Simulation summary

MgTiO(PO₄)F (space group P2₁2₁2₁)
functional: DFT-PBEsol
mean atomic volume: 10.7 A^3/atom

MgPtBi (space group F4̄3m)
functional: DFT-PBEsol
phonon contribution to the resistivity at T = 300 K along the best-conducting axis: 11.50 μΩ-cm
electrical resistivity anisotropy ratio (max/min): 1.00
resistivity of a square wire of width 8 nm at 300 K: 24.3 μΩ-cm

NaBr₂(ClO₂) (space group C2)
functional: DFT (r2SCAN)
density ρ: 2.60 g cm⁻³
decomposition energy (negative if stable): 267 meV atom⁻¹
atomisation energy per atom: 2.23 eV atom⁻¹

Cd₂SbI (space group P4₁2₁2)
functional: r2SCAN+rVV10, averaged at 300 K
average effective mass of holes: 0.78 m₀

Nb2Zn5Ga (space group I4/mmm)
functional: DFT (r2SCAN)
net magnetic moment μ: 0.00 Bohr magnetons per atom

MgPd₄In₃ (space group Im3̄m)
functional: DFT (r2SCAN)
width of the spectral range with hyperbolic behavior: 0.00 eV
C*: 28
L* value: 72
a*: 27
b* component in CIE L*a*b* color space: 7
smallest principal value of ħω_p: 7.68 eV

Cu₂SiSe₃ (space group Cc)
functional: r2SCAN, averaged at 300 K
average effective mass of holes: 0.63 m₀

V₂OsSi (space group Ama2)
functional: DFT (r2SCAN)
density ρ: 10.33 g cm⁻³
decomposition energy (negative if stable): -9 meV atom⁻¹
atomisation energy per atom: 6.09 eV atom⁻¹
electronic DOS g(E_F): 0.51 per eV per atom